DFT results

1. Cu6SbSn (P-6m2): SevenNet-l3i5 (machine-learned potential) isotropic shear modulus μ (Hill approximation) 12.56 GPa, Young's modulus (Voigt–Reuss–Hill average) 36.21 GPa, C11 106.9 GPa, C12 95.96 GPa, C13 98.47 GPa, C33 148.9 GPa